Calculated properties

DFT (PBEsol) predicts that the (10-11) surface of Y4Rh2Au [R-3m] (12.4 Å film) has a density of states within about 0.2 eV of the Fermi level of 0.776 states/eV per atom. r²SCAN+SOC gives the tungsten germanide WGe<sub>2</sub> [#139] a density of states within about 0.2 eV of the Fermi level of 0.218 states/eV per atom and a mean Fermi velocity of 4.546 10⁵ m/s. r2SCAN meta-GGA gives the (100) surface plane of lanthanum ruthenium germanide LaRu<sub>2</sub>Ge<sub>2</sub> [#139] (6.4 Å film) a density of states within about 0.2 eV of the Fermi level of 0.725 states/eV per atom. HSE06 hybrid DFT predicts that a slab cut parallel to the (110) plane of WIr<sub>2</sub>Ga intermetallic (about 10 Å thick) has a density of states within about 0.2 eV of the Fermi level of 0.439 states/eV per atom. HSE06 hybrid DFT gives the (110) surface of Ta5Nb3 [P4/mmm] (7.0 Å film) (remark: doubtful) a density of states within about 0.2 eV of the Fermi level of 0.972 states/eV per atom. r2SCAN meta-GGA predicts that CaRhGeSi<sub>2</sub> [#107] has a density of states within about 0.2 eV of the Fermi level of 0.377 states/eV per atom. r²SCAN-L gives the hafnium nickel silicide Hf<sub>3</sub>Ni<sub>2</sub>Si<sub>4</sub> [#12] a density of states within about 0.2 eV of the Fermi level of 0.337 states/eV per atom. TM predicts that the (110) surface of NiPS [P21/c] (7.7 Å film) has a density of states within about 0.2 eV of the Fermi level of 0.443 states/eV per atom. DFT (PBEsol) predicts that the (100) surface plane of europium iron oxide EuFeO<sub>3</sub> [#62] (10.7 Å film) (remark: not the ground state) has a density of states within about 0.2 eV of the Fermi level of 1.610 states/eV per atom, a spin polarisation near the Fermi level of 68.87 % and a largest spin moment on one atom of 6.346 μB. DFT (PBEsol) predicts that the (11-20) surface plane of titanium cobalt sulfide Ti<sub>3</sub>CoS<sub>6</sub> [#148] (5.7 Å film) has a density of states within about 0.2 eV of the Fermi level of 0.565 states/eV per atom. HISS predicts that the (100) surface plane of strontium silver gallium silicide SrAg<sub>2</sub>GaSi [#107] (6.7 Å film) has a density of states within about 0.2 eV of the Fermi level of 0.476 states/eV per atom. DFT (PBEsol) predicts that the (110) surface plane of AuSnBi intermetallic [#216] (9.7 Å film) (remark: doubtful) has a density of states within about 0.2 eV of the Fermi level of 0.560 states/eV per atom. r²SCAN+rVV10 predicts that SrPtAuSn2 [P4/nmm] (remark: doubtful) has a density of states within about 0.2 eV of the Fermi level of 0.355 states/eV per atom. r2SCAN meta-GGA gives the (10-10) surface of Ti3TaSn2 [P-3m1] (8.1 Å film) a density of states within about 0.2 eV of the Fermi level of 1.054 states/eV per atom. r²SCAN+SOC gives the (110) surface plane of CaY<sub>2</sub>Au<sub>3</sub> intermetallic [#123] (10.1 Å film) a density of states within about 0.2 eV of the Fermi level of 0.668 states/eV per atom. HSEsol gives the lanthanum cobalt arsenide LaCoAs<sub>2</sub> [#129] a density of states within about 0.2 eV of the Fermi level of 0.477 states/eV per atom, a spin polarisation near the Fermi level of 6.14 % and a largest spin moment on one atom of 0.908 μB. SCAN+rVV10 gives the (001) surface of SrPdSi [P213] (9.7 Å film) a density of states within about 0.2 eV of the Fermi level of 0.560 states/eV per atom. HSE06 hybrid DFT predicts that the (100) surface plane of Ca<sub>3</sub>Pd intermetallic [#62] (7.7 Å film) (remark: doubtful) has a density of states within about 0.2 eV of the Fermi level of 0.693 states/eV per atom. HSE12s predicts that a slab cut parallel to the (110) plane of Ta<sub>4</sub>WRu intermetallic (about 9 Å thick, with Fe for the outermost Ru) has a density of states within about 0.2 eV of the Fermi level of 0.514 states/eV per atom. BEEF-vdW gives the (11-20) surface plane of BaLaPd<sub>2</sub>Ga<sub>2</sub> intermetallic [#164] (9.0 Å film) (remark: doubtful) a density of states within about 0.2 eV of the Fermi level of 0.771 states/eV per atom. rVV10 gives a two-dimensional structure of niobium cobalt telluride NbCo<sub>2</sub>Te<sub>3</sub> [#11] (1 layer) a density of states within about 0.2 eV of the Fermi level of 0.646 states/eV per atom and a largest spin moment on one atom of 1.307 μB. GAM predicts that the (10-10) surface plane of tantalum molybdenum nitride TaMo<sub>2</sub>N<sub>3</sub> [#162] (12.9 Å film) has a density of states within about 0.2 eV of the Fermi level of 0.463 states/eV per atom. DFT (PBEsol) gives the (11-20) surface plane of titanium indium tin carbide Ti<sub>4</sub>InSnC<sub>2</sub> [#187] (6.2 Å film) a density of states within about 0.2 eV of the Fermi level of 0.826 states/eV per atom. HISS gives the (001) surface plane of Sc<sub>2</sub>Pd<sub>2</sub>Ga intermetallic [#71] (11.5 Å film) a density of states within about 0.2 eV of the Fermi level of 0.444 states/eV per atom. r²SCAN+SOC predicts that the (010) surface of LaPd2Sn2 [C2/m] (6.8 Å film) has a density of states within about 0.2 eV of the Fermi level of 0.649 states/eV per atom. r²SCAN+SOC gives the (110) surface plane of NbIr<sub>8</sub> intermetallic [#139] (5.8 Å film) a density of states within about 0.2 eV of the Fermi level of 1.021 states/eV per atom. HSE06 hybrid DFT gives the (100) surface plane of BaAgGa<sub>3</sub> intermetallic [#107] (6.7 Å film) (remark: doubtful) a density of states within about 0.2 eV of the Fermi level of 0.575 states/eV per atom. DFT (PBEsol) gives the (110) surface plane of ScHfIrPd intermetallic [#216] (9.2 Å film) (remark: doubtful) a density of states within about 0.2 eV of the Fermi level of 0.620 states/eV per atom. r2SCAN meta-GGA predicts that the (001) surface of Ti8In [I4/mmm] (5.9 Å film) has a density of states within about 0.2 eV of the Fermi level of 1.111 states/eV per atom. DFT (PBEsol) predicts that NbPt2Pd6 [C2/m] has a density of states within about 0.2 eV of the Fermi level of 0.855 states/eV per atom, a shear modulus (Hill average) of 85.22 GPa, a Young's modulus (Hill average) of 227.3 GPa, a Poisson's ratio (Hill average) of 0.334, a longitudinal speed of sound in a polycrystal of 4.949 km/s and a transverse speed of sound in a polycrystal of 2.471 km/s. r2SCAN meta-GGA predicts that the (110) surface plane of Ag<sub>3</sub>Cu<sub>7</sub> intermetallic [#123] (6.0 Å film) (remark: doubtful) has a density of states within about 0.2 eV of the Fermi level of 0.407 states/eV per atom. HSE06 hybrid DFT gives a (110) film of La5ScZn4 (about 8 Å thick) a density of states within about 0.2 eV of the Fermi level of 0.790 states/eV per atom.